First-principles data

Formula, Symmetry, Case, Theory, Remark, Result
baddeleyite (ZrO2), -, "complex of interstitial F and Zr-site Ge, most stable geometry for each charge state", HSE06, it may have changed its form; not checked against measurements, "formation energy relative to the unstrained crystal at +1% strain under [100] uniaxial stress, charge -3, Fermi energy at the valence band edge -155 meV"
Os, P63/mmc, "diffusion of interstitial H, without tunneling correction, parallel to [001] (fastest direction), H2 pressure of 1 bar, dilute-solution approximation, ignoring compound precipitation", PBEsol + harmonic transition-state theory on rescaled r2SCAN geometries and vibrations, the same calculation in r2SCAN missed its lab check on activation energies, log10 permeability in atoms/(m·s) at 100 °C 1.7; log10 permeability in atoms/(m·s) at 400 °C 9.5; log10 permeability in atoms/(m·s) at 800 °C 13.1
the gas-phase dissociative electron attachment e⁻ + BMe2(NH2) → BMe2 + NH2⁻, -, -, CCSD(T)//ωB97X-D3(BJ), not checked against measurements, thermochemical onset at 0 K 5.09 eV
amorphous In-Ga-Zn oxide (In:Ga:Zn = 1:1:4), -, "O atom (neighbours Ga at 1.84 Å (which has 3 O), Ga at 1.89 Å (4 O), In at 2.14 Å (2 O); 3.08 Å from the defect) at an O vacancy holding one H (charge -1; as H on metal; the missing O was bonded to 1 Ga and 2 Zn; nearest metals Ga at 1.9 Å, Zn at 2.0 Å, Zn at 2.5 Å, Zn at 3.5 Å and Zn at 3.6 Å)", HSE06 ΔSCF on r2SCAN geometries, "not checked against measurements; a learned potential made the glass; metals trap two of the electrons, and in HSE06 such forms are almost never as stable as charge +1; includes a lasting rearrangement of the glass; without the cell's charged background, about 0.2 eV higher per unit of positive charge", oxygen 1s core-level binding energy minus its mean value in the film without defects 0.38 eV
Sc at the (10-12)[1-210] symmetric tilt grain boundary in hcp Ru, -, 1.46 solute atoms per nm², GGA-PBEsol, the same calculation in r2SCAN missed its lab check, "strongest-binding-site segregation energy, relative to the most stable site in bulk Ru (negative if bound) -0.88 eV"
Rh, Fm-3m, "free-standing [100] NW (diameter 1.21 nm), 32 atoms/cell", r²SCAN, "magnetic here, unlike the bulk, perhaps spuriously; functionals differ widely on its moments", maximum magnetic moment per atomic site 0.98 μB; lowest site magnetic moment (largest moment taken as positive) -0.88 μB; Σμ_i over all atoms in the 32-atom cell 3.52 μB
amorphous In-Ga oxide (In:Ga = 3:1), -, "In atom (neighbours O at 2.04, 2.14, 2.22 and 2.23 Å; nearest metal Ga at 3.17 Å; 1.97 Å from the defect) with the most spin in its sphere at an O vacancy (charge +1; the missing O was bonded to 4 In; nearest metals In at 2.0 Å, In at 2.3 Å, In at 2.6 Å, In at 3.4 Å and In at 3.9 Å)", LAK on r2SCAN geometries, a learned potential made the glass; it may ionize in a larger cell; this form is never the stable one in HSE06, integrated s spin density within the atom's PAW sphere 0.070 electrons; np↑ − np↓ within the atomic PAW sphere 0.066 electrons; d-orbital spin population in the atom's PAW sphere 0.008 electrons
"α-cristobalite SiO2(101) with 4.9 single silanols per nm², in which 1.2 OH per nm² have been replaced by F", -, "reaction OH(surface) + HF(g) → F(surface) + H2O(g), lateral cell area of 1.63 nm²", rev-vdW-DF2//r2SCAN+rVV10, not checked against measurements, "integral reaction energy at this coverage, averaged from zero coverage -0.32 eV; average reaction energy from 0.6 per nm² to this coverage -0.32 eV"
gas-phase reaction Rh(acac) + CH3OH → RhH(CH3O)(acac), -, acac: acetylacetonate, PW6B95-D3(BJ)//ωB97X-D3(BJ), the same calculation in ωB97M-V missed its lab check on transition metals' reaction enthalpies; a ground state's spin is unsure, ΔrH(298 K) -99.7 kJ/mol
SiH4* + Br* → SiH3* + HBr* over Mo(110) at an Br precoverage of 6.2 per nm², -, simulation cell of 1.12 nm² in the surface plane, harmonic transition-state theory on optB88-vdW//rev-vdW-DF2, "the same calculation in rev-vdW-DF2 missed its lab check on clean surfaces' barriers; an adsorbed state may be short-lived; it may split as it lands; the barrier may be too high, as the path starts above the reactants' lowest state; only an estimate, as no saddle converged; further bonds break past the saddle", "log10 k_fwd (s⁻¹ per site, unit coverages) at 200 °C -9.2; log10 k_fwd (s⁻¹ per site, unit coverages) at 300 °C -4.9; log10 k_fwd (s⁻¹ per site, unit coverages) at 400 °C -1.9"
bare TiN(100) versus amorphous Al2O3 with 7.2 OH per nm², -, "initial uptake of bis(tert-butylimido)bis(dimethylamido)molybdenum after the inhibitor pyridine (100 Pa; a layer with a one-molecule gap in each cell wherever it stays), precursor at 10 Pa", transition-state theory on r2SCAN+rVV10 (no better than guessing on published processes), "this method missed its lab check on sticking probabilities; first steps on ideal surfaces, not a film's selectivity; one patch of a glass that a learned potential made; the limits are for a further step that takes 1 s or no time; the slab has a lower form; this approach missed its lab check on selectivity; uptake on TiN(100) is rough", lower bound on log₁₀(r_TiN(100)/r_Al2O3) at 150 °C -26.9; lower bound on log₁₀(r_TiN(100)/r_Al2O3) at 250 °C -26.1; lower bound on log₁₀(r_TiN(100)/r_Al2O3) at 350 °C -25.0; upper-bound log10 uptake-rate ratio TiN(100)/Al2O3 at 150 °C -18.2; upper-bound log10 uptake-rate ratio TiN(100)/Al2O3 at 250 °C -16.9; upper-bound log10 uptake-rate ratio TiN(100)/Al2O3 at 350 °C -15.4
gaseous InMe3(PH3), -, name: trimethyl(phosphine)indium, ωB97M-V//ωB97X-D3(BJ), not checked against measurements, ionization energy without geometry relaxation 8.61 eV; adiabatic ionization energy 7.62 eV; AEA (anion consists of loosely bound fragments) 0.05 eV; E(neutral) − E(anion) at the optimised anion geometry (weakly bound fragments) 1.00 eV
amorphous Ga2O3, -, "O atom (neighbours Ga at 1.87 Å (which has 4 O), Ga at 1.91 Å (4 O), Ga at 1.93 Å (5 O); 2.3 Å from the defect) at an O vacancy (charge +2; the missing O was bonded to 3 Ga; nearest metals Ga at 2.0 Å, Ga at 2.1 Å, Ga at 2.7 Å, Ga at 3.0 Å and Ga at 3.0 Å), broadening = 1 eV, energy calibrated to expt. ZnO peak", LAK with a full core hole on r2SCAN geometries, such values missed their lab check; a learned potential made the glass, "O K-edge onset energy (σ = 0.25 Mb) 532.96 eV; O K-edge XAS intensity-weighted average energy (IWAE, 528–548 eV) 538.64 eV; energy position of peak 1 of 3 in the O K-edge X-ray absorption near-edge structure 534.2 eV; O K-edge XAS peak position (peak 2 of 3) 537.2 eV; energy position of peak 3 of 3 in the O K-edge absorption spectrum 544.1 eV"
Ga + Rb system (two neutral atoms in free space), -, "lowest electronic state found, unrestricted calculation", scalar-relativistic r2SCAN, -, Nα − Nβ at R = 0.25 Å 2; Nα − Nβ at R = 0.3 Å 0.00; Nα − Nβ at R = 0.35 Å 0.00; Nα − Nβ at R = 0.4 Å 0.00; Nα − Nβ at R = 0.45 Å 0.00; Nα − Nβ at R = 0.5 Å 0.00
"(La, Ta) co-doped monoclinic Hf0.5Zr0.5O2 (P21/c) with 12.5% La and 12.5% Ta on the cation sites", -, "cell and ions relaxed to zero stress, single Hf12Zr12La4Ta4O64 SQS cell", r2SCAN+rVV10, not checked against measurements; the polar phase is strongly distorted, relative energy with respect to the ferroelectric Pca2_1 phase 5.4 meV per formula unit
gas-phase dissociative electron attachment e⁻ + AlH(nBu) → AlH + nBu⁻, -, -, B2GP-PLYP-D3(BJ)//ωB97X-D3(BJ), not checked against measurements, thermochemical onset at 0 K 1.88 eV